DFT results

compound & case & theory & remark & energy of the final state relative to the initial state [eV] \\
\hline
near-interface Si dangling-bond defect (two Ge neighbors, one O neighbor) in HfO$_2$/SiO$_2$/strained Si$_{0.75}$Ge$_{0.25}$(001) (lattice-matched in plane to Si) & 0.4 Å into the Si0.75Ge0.25 from interface 4, the lower (001) face of Si0.75Ge0.25 against SiO2, total charge 0, reaction: Si-H + NH3 → Si-NH2 + H2 & hybrid DFT (HSE06) & one path at one site in one model; the molecule starts bonded to another atom; the products have a lower arrangement; not checked against measurements & 1.40 \\